Within GGA-PBE, a neutral As vacancy in InAl3N3As [P3m1] (under +3% of biaxial strain in the (0001) plane (on the ordered crystal's own axes), 32-atom cell, from the pure elements) (remark: doubtful: it includes the strain energy of another functional's geometry) is found to have a formation energy of 0.81 eV.
the ordered Zr₀.₅Ti₀.₅Si₂(110) surface [F222] (8.6 Å film) was studied in GGA-PBE, where its density of states within about 0.2 eV of the Fermi level equals 0.607 states/eV per atom.